DFT results

Compound & Case & Method & Remark & Average bond length for the stretching mode [Å] & Cartesian harmonic force constant k coupling the two atoms along their bond [eV/Å²] \\
\hline
α-cristobalite SiO2(101) with 4.9 single silanols per nm² & band of the Si-O stretch of OH bonded to Hf and Si (one mode per cell) at the reacting site after the step O-HfBr3* + H2S → O-HfBr2(SH)* + HBr (earlier: HfBr4 binds at O-H and loses Br as HBr), 1.6 nm² cell & r2SCAN+rVV10 & the product may have lower forms & 1.678 & 18.3 \\